Calculated properties

At the r2SCAN meta-GGA level, BaAu2In2 (space group C2/m) shows a ρλ along the worst axis of 19.8 ×10⁻¹⁶ Ω m².

At the r2SCAN meta-GGA level, Zr2Mo (space group Cmcm) shows a formation energy from the elements of 0.04 eV atom⁻¹.

According to r²SCAN+U, MgFe2O5 (space group Cmcm) has a computed band-gap energy of 0.24 eV.

According to r2SCAN meta-GGA, CuInHfSe3 (space group Cmcm, No. 63) has a Vzz(Cu) of 0.67 ×10²¹ V/m², an EFG asymmetry (Cu) of 0.81, an unsigned quadrupole coupling constant (QCC) of Cu of 3.58 MHz, a highest pure quadrupole resonance frequency of copper of 1.98 MHz, a Vzz(In) of -1.57 ×10²¹ V/m² and an EFG asymmetry (In) of 0.43.